MoNi5 (100) surface in #65, 3.6 Å film by r2SCAN => E_vac − E_F 4.9 eV
Zr6PdSe2 (10-10) surface in #189, 19.3 Å film by HSE06 => E_vac − E_F 3.7 eV
YNbSi (100) surface in #139, 7.9 Å film by vdW-DF-C09 => E_vac − E_F 3.1 eV
Rh2Ni3 (10-11) surface in #166, 8.9 Å film by PBEsol => E_vac − E_F 4.9 eV
Y2IrSi2 in P4/mbm, (100) surface, 12.9 Å film by HISS+SOC => E_vac − E_F 3.5 eV
YAl, (001) film, about 11 Å thick by LDA => E_vac − E_F 3.6 eV
Cu2In2Sb (100) surface in #12, 4.3 Å film by HSE06 => E_vac − E_F 4.6 eV
VNi, (110)-oriented film, about 9 Å thick ({100} on the underlying cubic axes) by TASK => E_vac − E_F 4.0 eV
ScHf5C6, (010)-oriented film, about 10 Å thick ({110} on the underlying cubic axes), with Ti for the outermost Hf by r2SCAN => E_vac − E_F 4.2 eV
PtTa2Se6, W atom occupying a Ta lattice site in a sheet, 1 in 6 by r2SCAN (remark: doubtful) => E_vac − E_F 5.0 eV
MgAg3ZnGa (100) surface in #11, 22.2 Å film by HSE06 => E_vac − E_F 4.2 eV
Np2Rh2In (100) surface in #127, 3.7 Å film by HSE06 => E_vac − E_F 2.9 eV
NiTeS2 (11-20) surface in #166, 6.8 Å film by r2SCAN => E_vac − E_F 5.3 eV
MgIn6Sn2 (0001) surface in #164, 9.9 Å film by mTASK => E_vac − E_F 3.4 eV
Sc3AgAl3Ge2 (10-10) surface in #189, 11.7 Å film by PBEsol => E_vac − E_F 3.4 eV
VHfTaC3 (100) surface in #107, 4.7 Å film by r2SCAN+rVV10 => E_vac − E_F 4.0 eV